Computed values

## Be2 Hg1 S4 Zn1 in P-42m, #111, (001) in-plane biaxial strain of +1%
PET-OMAD-S (machine-learned potential) results
energy relative to the unstrained cell: 1.148 meV/atom
mean in-plane stress, positive in tension: 1.004 GPa

## Au2 Ca1 Ge1 S4 in I222, #23, lattice parameters set to CaAg₂GeS₄ values
r²SCAN results
remark: doubtful: the gap is so narrow that the bands may be crossed or inverted
computed band gap: 0.04 eV

## Ba1 Pd1 Si1 Zn2 in I4mm, #107
r²SCAN results
density of states within about 0.2 eV of the Fermi level: 0.432 states/eV per atom

## Lu1 O4 Ta1 in Cmc2₁, #36
SevenNet-l3i5 (machine-learned potential) results
lowest optical phonon at the zone centre (negative if imaginary): 64.59 cm⁻¹

## Al1 La1 Li2 O4 in I-42m, #121
GGA-PBEsol results
remark: doubtful: two programs disagree under PBEsol
electron effective mass: 0.86 electron masses

## Ir1 Nb1 Pb1 in F-43m, #216
WC results
remark: doubtful
hole mass (harmonic mean over directions): 0.723 m_e

## In4SbAs5 in Imm2
r²SCAN results
formation energy: -0.19 eV per atom

## Al2 In1 Sn1 in Fm-3m, #225
r²SCAN results
Drude plasma energy (mean over directions): 12.14 eV
resistivity times mean free path, ρλ (mean over directions): 5.542 10⁻¹⁶ Ω m²

## Be1 Li1 O4 V1 in I-4, #82, (100) in-plane biaxial strain of +1.5%
HSE results
computed band gap: 5.27 eV

## P in Amm2, #38, (001) in-plane biaxial strain of -1%
r2SCAN+D3(BJ) results
lattice constant a: 3.209 Å
lattice constant b: 9.839 Å
lattice constant c: 7.904 Å
density: 2.473 g/cm³
mean distance to the nearest neighbour: 2.160 Å
shortest distance from P to its first shell of neighbours: 2.125 Å
experiment: unstrained P (white (cubic), I-43m): density 1.83 g/cm³

## Se6 Ti1 V1 Zr1 in R3, #146
DFT-LDA results
remark: doubtful: it includes the strain energy of another functional's geometry
formation energy: -1.01 eV per atom

## PtAu3 in P4/mmm
HSE results
density of states within about 0.2 eV of the Fermi level: 0.314 states/eV per atom
mean Fermi velocity: 10.36 10⁵ m/s